Computed values

YScV2O8 [I-4, tetragonal], biaxially strained by -1.5% in the (001) plane by DFT-PBEsol → energy relative to the unstrained cell 4.822 meV/atom, mean in-plane stress, positive in tension -4.795 GPa